Q: What does the RPA on a reaction (on r²SCAN's orbitals) give for In₂GeTe₄ (I4̄)?
A: The RPA-computed energy cost of separating out solid Te is -0.69 eV per Te atom.